{"compound": "bare θ-TaN(0001), ending in Ta", "system": "surface Ta atom (bonded to 3 N, and to O of the adsorbate; level with the adsorbate-free surface's top heavy atom) beside reacted MeOH (split into CH3O (on Ta) and H (on Ta)), coverage 1.12 per nm²", "method": "PBEsol ΔSCF on r²SCAN+rVV10 geometries", "remark": "its lab check passed, but had no case like this; the surface is metastable, as it has a lower form; its calibration, in a metal, may not carry over; other products may be lower", "core-level Ta 4f7/2 binding energy (from the Fermi level, calibrated to one measured line) [eV]": 22.84}
{"compound": "Ta(110) (clean surface)", "system": "surface Ta atom (bonded to H and 10 Ta, and to C of the adsorbate; 0.1 Å above the adsorbate-free surface's top heavy atom; one of 2 alike) beside reacted ZnEt2 (split into C2H5Zn (on Ta) and C2H5 (on Ta)), coverage 0.81 per nm²", "method": "RPBE ΔSCF on r²SCAN+rVV10 geometries", "remark": "its lab check passed, but had no case like this; other products may be lower", "core-level Ta 4f7/2 binding energy (from the Fermi level, calibrated to one measured line) [eV]": 22.03, "core-level Ta 4f7/2 binding-energy shift (relative to the substrate's own line) [eV]": 0.46}